Ba2Nb2O7 (Cmcm), gap: own, wavelength: 589, thickness: 500 by r²SCAN with independent particles and r²SCANh's gap, at long wavelengths -> long-wave refractive index by independent particles 2.14, long-wave birefringence by independent particles 0.095